Calculated properties

Compound, Symmetry, Case, Method, Remark, Result
Zr6CB5, P4/mmm, -, SevenNet-l3i5 (machine-learned potential), without LO-TO splitting, highest optical phonon frequency at Γ 571 cm-1
Ni4GaAlSn2, Pmmm, -, DFT-r2SCAN, -, bulk modulus B0 148 GPa
gamma''-NbNi3, -, +0.5% [110] uniaxial strain, DFT-PBEsol, -, density of states within about 0.2 eV of the Fermi energy 0.419 states/eV per atom; Fermi-surface average of vF 4.016 10⁵ m/s; strain energy Es 0.269 meV per atom; uniaxial tensile stress (negative in compression) 1.393 GPa
CuAlCOCl4, P-1, -, ωB97X, doubtful: the cell may not be fully relaxed, calculated Eg^dir 10.81 eV
Ni4Au, R-3m, under an applied pressure of 2 GPa, MS1, -, density of states within about 0.2 eV of the Fermi energy 1.058 states/eV per atom; spin polarisation in the vicinity of the Fermi level -71.55 %; maximum local spin moment 0.836 Bohr magnetons
GeP, C2/m, -, PBEsol+D3(BJ), -, density of states within about 0.4 eV of the Fermi energy 0.113 states/eV per atom
MnRuRhGe, F-43m, -, DFT-PBEsol, -, Debye temperature (elastic) 435.0 K
CsZnAs, P4/nmm, -, BEEF-vdW, -, modulus of rigidity (Hill average) 11.91 GPa; E_Hill 28.71 GPa; elastic modulus C11 44.12 GPa; elastic modulus C12 11.43 GPa; elastic modulus C13 9.40 GPa; elastic modulus C33 15.81 GPa
V2SnWS8, Pmm2, -, DFT-PBEsol, -, density of states within about 0.4 eV of the Fermi energy 0.479 states/eV per atom; spin polarisation in the vicinity of the Fermi level 11.38 %; maximum local spin moment 1.249 Bohr magnetons
BeCdO2, I-42d, under an applied pressure of 3 GPa, PBEsol+D3(BJ)-ATM, -, calculated band-gap energy 1.54 eV
SrLa2SnO6, R-3, -, WC, -, cell volume per atom 15.7 Å³/atom
ordered Cd2Sn0.5Ge0.5O4, C2/m, -, DFT-r2SCAN, without LO-TO splitting, highest optical phonon frequency at Γ 638 cm-1